HgPb₂S₂Te (I4mm) / PBE / E_f -0.2 eV/atom
magnesium oxide (P4₂/mnm), using the ZnO cell parameters / PBEsol / elastic stiffness constant C33 209.7 GPa / elastic stiffness constant C44 42.05 GPa